We ran RPBE on a single Ru adatom at a B step (with a triangular microfacet) of Ru(0001), with Sb in every third edge site (remark: the adatom is metastable, as it's lower once it enters or rearranges the surface; functionals disagree on its spin; the added element's arrangement is assumed) and found that its step-foot site energy referenced to the terrace is -0.406 eV. When a single Al adatom at a close-packed step of Cu(100) is calculated with DFT (PBEsol), the step-foot site energy referenced to the terrace is -0.498 eV.